DFT results

pristine iridium (111) substrate, C atom (in CHO; bonded to H and O, and to Ir of the surface) of reacted HCHO (split into CHO (on Ir) and H (on Ir)), surface coverage 0.98 nm⁻²
functional: RPBE ΔSCF on r2SCAN+rVV10 geometries
remark: not checked against measurements; other products may be lower
C 1s core-level shift with respect to gaseous HCHO (its C bound to 2 H and O) after addition of the adsorbate-free surface work function: -4.00 eV

SiCl₂CH₃ dissociation into CH₃ and SiCl₂ on the Si-terminated (011) surface of IrSi (lattice axes b < a < c)
functional: optB88-vdW//rev-vdW-DF2
remark: the same calculation in rev-vdW-DF2 missed its lab check
reaction barrier measured from the adsorbed reactant: 0.95 eV

zirconium mononitride (space group Fm3̄m), diffusion of interstitial chlorine, host N pushed off its site and replaced by Cl in the relaxed initial state
functional: r2SCAN + harmonic transition-state theory
remark: not checked against measurements; the small cell strains the interstitial, raising its energy; the small cell strains the saddle, raising its energy; most of the impurity would be trapped at vacancies, so a measured diffusivity would be lower
common logarithm of the diffusion constant in m² s⁻¹ at 100 °C: -37.0
common logarithm of the diffusion constant in m² s⁻¹ at 400 °C: -23.7
common logarithm of the diffusion constant in m² s⁻¹ at 800 °C: -17.5
Arrhenius activation energy Ea of diffusion at 400 °C: 2.21 eV
log10 D0 (D0 in m²/s, T = 400 °C): -7.1

NH₃(ad) on a Ru(0001) slab preloaded with 2.5 acac ligands per nm², 1.59 nm² cell, acac: acetylacetonate
functional: r2SCAN+rVV10//rev-vdW-DF2
remark: the same calculation in rev-vdW-DF2 missed its lab check on clean surfaces
adsorption energy E_ads (negative = bound): -1.48 eV

S substituting for Cu at the coincidence interface of Al-terminated θ-CuAl2(001) with TiN(001), 1 solute per 0.72 nm², 1:4 surface unit cell match, twist angle 0°, TiN strain 0.3% and 0.3%
functional: PBEsol
remark: the same calculation in r2SCAN missed its lab check; an idealized interface, with no sites tried inside the TiN
change in ideal work of separation per segregant atom, Rice-Wang thermodynamic model, segregant on the CuAl₂ fracture surface (negative if embrittling): -1.60 eV

ferroelectric orthorhombic (Pca2_1) HfO₂ (001) film sandwiched between short-circuited NiO₂-terminated LaNiO₃(001) electrodes, 8 cation planes thick, cubic perovskite LaNiO3 strained to fit the film, abrupt single-domain model, polarization counted from cubic fluorite
functional: PBEsol on r2SCAN+rVV10 geometries
remark: not checked against measurements; the electrode is strained by up to 6.6%; an electrode reconstructed; a band edge is near the Fermi level in r2SCAN+rVV10, so carriers may spill into the film
out-of-plane E-field in the film (negative if depolarizing): -1.3 MV/cm

gas-phase EI fragmentation pathway GeH₃ + e⁻ → GeH₂ + H⁺ + 2e⁻
functional: B2GP-PLYP-D3(BJ)//ωB97X-D3(BJ)
remark: not checked against measurements
Eth (thermochemical, 0 K): 15.98 eV

H transfer from adsorbed SiH₄ to the Mo/Si-terminated tetragonal MoSi₂(110) surface to give SiH₃* and H*
functional: rev-vdW-DF2
r(Si···H) of the scissile bond in the transition structure: 2.40 angstrom
abs(ν_imag) at the TS, rigid slab: 94 1/cm
net atomic Bader charges summed over the adsorbate in the transition state: -0.46 e
ΔE_ZPE‡ for the forward reaction: -0.02 eV